revTPSS predicts that orthorhombic strontium platinum hydride (SrPtH<sub>4</sub>) [#71] (+2.25% shear strain between [001] and [100]) has an electron effective mass m* of 0.28 mₑ. SCAN predicts that monoclinic Al3 As3 Ga3 P1 Sb2 [#8] (+3% uniaxial strain along [100]) has an electron effective mass m* of 0.22 mₑ. HSE06 predicts that cubic LiZrIrSn intermetallic [#216] (remark: doubtful) has an electron effective mass m* of 5.49 mₑ. PBEsol predicts that monoclinic C<sub>24</sub>H<sub>14</sub>N<sub>2</sub>O<sub>2</sub>Te<sub>2</sub> [#14] (remark: doubtful) has an electron effective mass m* of 4.21 mₑ. HSE06 gives tetragonal Cd1 Ge1 Rb2 Se4 [#82] (+1.5% shear strain between [100] and [001]) an electron effective mass m* of 0.31 mₑ. r²SCAN predicts that rhombohedral Bi1 C3 Lu1 N6 [#146] has an electron effective mass m* of 1.16 mₑ. LDA predicts that monoclinic Cd1 Ge1 O4 Zn2 [#10] has an electron effective mass m* of 0.46 mₑ. TASK gives monoclinic hafnium sulfide (HfS<sub>3</sub>) [#11] an electron effective mass m* of 0.62 mₑ.